DFT results

Crystal  Symmetry  Method  Remark  Formation energy [eV per atom]
LaPdPb  P-62m, No. 189  hybrid DFT (HSE06)  doubtful: it includes the strain energy of another functional's geometry  -1.0